DFT results

Formula, Symmetry, Case, Functional, Remark, Result
chalcopyrite-type CuPN2, -, at a temperature of 300 K, r2SCAN, -, lattice thermal conductivity (a) 14 W/(m K); lattice thermal conductivity (b) 14 W/(m K); lattice thermal conductivity (c) 17 W/(m K)
K2PbO2, P-1, -, r2SCAN, -, highest polar longitudinal frequency 540 cm-1
HfGeO4, "I41/amd, No. 141", at a temperature of 300 K, r2SCAN, -, frequency below which heat is carried in 100 nm grains (50%) 97 cm-1; frequency below which heat is carried in 100 nm grains (90%) 270 cm-1
Sr3Si2B6O16, "P-1, No. 2", at a temperature of 600 K, r2SCAN, -, cubic forces at classical thermal displacements percent of harmonic 17; four phonon percent of heat carrying phonons scattering 12; tunnelling percent of conductivity 25
Na2SrMg(PO4)2, "C2/c, No. 15", hole carriers, HSE06 with spin–orbit coupling, "The holes are so heavy that they may hop rather than move in bands, which the calculation assumes", Seebeck coefficient at 300 K (doping 1e+18 per cm³) 751 μV/K; Seebeck coefficient at 300 K (doping 1e+19 per cm³) 553 μV/K; Seebeck coefficient at 300 K (doping 1e+20 per cm³) 356 μV/K; Seebeck coefficient at 300 K (doping 1e+21 per cm³) 166 μV/K
Sr2MgSnO5, Cmc21, -, r2SCAN, -, electronic permittivity 3.62; ionic permittivity 9.60; refractive index 1.90; birefringence 0.103; reflectance below the gap 0.097; electronic polarisability 13.8 Å³ per formula unit
ZnPdGaO4, "C2/m, No. 12", at a temperature of 300 K, r2SCAN, -, lattice thermal conductivity 8.4 W/(m K); isotopically pure lattice thermal conductivity 8.5 W/(m K); lattice thermal conductivity in 100 nm grains 5.2 W/(m K); lattice thermal diffusivity 2.9 mm²/s; isochoric heat capacity 2.96 MJ/(m³ K); heat capacity weighted anharmonic linewidth percent of frequency 2.9
CrSnMoO6, "P42nm, No. 102", -, r2SCAN+U and HSE06, -, largest longitudinal e 0.22 C/m²; largest longitudinal d 0.7 pC/N; largest shear d 1.7 pC/N; size of hydrostatic d 0.0 pC/N; largest longitudinal g 5.3 mV m/N; largest thickness coupling k2 0.1 %
CaB2S4, Cccm, at 600 K, r2SCAN, -, lattice thermal conductivity (a) 9.1 W/(m K); lattice thermal conductivity (b) 2.2 W/(m K); lattice thermal conductivity (c) 2.0 W/(m K)
Ba3Sn2O7, "Cmmm, No. 65", -, r2SCAN+rVV10, without LO-TO splitting, top optical phonon 704 cm⁻¹
Ba2CaBi2, "Cmc21, No. 36", -, r2SCAN+rVV10, without LO-TO splitting, top optical phonon 196 cm⁻¹
Hf5Te4, "I4/m, No. 87", -, r2SCAN, -, mean linear thermal expansion (100 K) 9.0 ppm/K; mean linear thermal expansion (200 K) 10.6 ppm/K; mean linear thermal expansion (300 K) 11.0 ppm/K; mean linear thermal expansion (400 K) 11.1 ppm/K; mean linear thermal expansion (500 K) 11.2 ppm/K; mean linear thermal expansion (700 K) 11.4 ppm/K
Ba3Fe2PdO9, "P-3m1, No. 164", at a temperature of 300 K, r2SCAN+U, -, cubic forces at classical thermal displacements percent of harmonic 20; four phonon percent of heat carrying phonons scattering 7; tunnelling percent of conductivity 22
Mg3Sn2O7, Cmc21, electrons, HSE06 with spin–orbit coupling, -, Seebeck coefficient at 900 K (doping 1e+18 per cm³) -492 μV/K; Seebeck coefficient at 900 K (doping 1e+19 per cm³) -297 μV/K; Seebeck coefficient at 900 K (doping 1e+20 per cm³) -124 μV/K
Mg2GaPN4, Pmn21, -, r2SCAN, -, largest shear thickness coupling k2 7.7 %; largest clamped film e31f 1.15 C/m²; largest harvesting figure 15.4 GPa
CeHf3O8, "P-1, No. 2", at a temperature of 600 K, r2SCAN, -, frequency below which heat is carried (50%) 64 cm-1; frequency below which heat is carried (90%) 371 cm-1